Computed values

With r2SCAN+rVV10, we obtain for rhombohedral LaFeO3 [R-3c] a net magnetization of 0.98 μB per atom. Measurements on LaFeO3 (orthorhombic perovskite, Pnma) find a saturation moment per atom of 0.0088 μB (single crystal, in a saturating field, weak ferromagnetic moment of canted antiferromagnet). With PBEsol, we obtain for Zn8SeTe7 [P3m1] (-1% biaxial strain in the (10-10) plane) a wavenumber of the lowest-lying optical phonon at the Brillouin zone centre (negative if imaginary) of 20.18 cm⁻¹. With MS-B86bl, we obtain for Ga4As3N [P-43m] a volume per atom of 19.8 A^3/atom. With PBEsol, we obtain for La2CN2O2 [P-3m1] (remark: without LO-TO splitting) a highest phonon wavenumber at q = 0 (without LO–TO splitting) of 2097 cm⁻¹. Calculations on AcScTeO6 [P312] (+2% uniaxial strain along [0001], other dimensions held) with r2SCAN yield a wavenumber of the lowest-lying optical phonon at the Brillouin zone centre (negative if imaginary) of 101.2 cm⁻¹. With r2SCAN, we obtain for Ga2AlP2As [Cm] (+0.8% uniaxial strain along [100]) a volume per atom of 21.2 A^3/atom. Calculations on Ta4Nb3 [R-3m] with PBEsol yield a wavenumber of the lowest-lying optical phonon at the Brillouin zone centre (negative if imaginary) of 79.95 cm⁻¹, an e-ph resistivity at 300 K (I ∥ ab) of 16.41 μΩ·cm, a phonon-limited resistivity along the c axis at 300 K of 16.67 μΩ·cm, an electron-phonon interaction constant lambda of 1.038 and an electron mean free path at 300 K of 3.069 nm. Calculations on V3B4 [Immm] (+2% uniaxial strain along [100]) with LDA yield a DOS within ~0.2 eV of EF of 0.396 states/eV per atom, a total energy per atom referenced to zero strain of 6.138 meV atom⁻¹ and a σ_uniaxial (tensile > 0) of 11.88 GPa. With LDA, we obtain for chromium monosilicide (CrSi) [P2_13] a DOS within ~0.2 eV of EF of 1.047 states/eV per atom. With SevenNet-0 (machine-learned potential), we obtain for Hf4BN [Cmmm] a heat of formation of -0.85 eV atom⁻¹. Calculations on half-Heusler TiIrAs [F-43m] (at 8 GPa) with PBEsol yield a theoretical min. direct gap of 1.199 eV. With WC, we obtain for BaZn2As2 [P4/mmm] (remark: doubtful) a DOS within ~0.2 eV of EF of 0.292 states/eV per atom.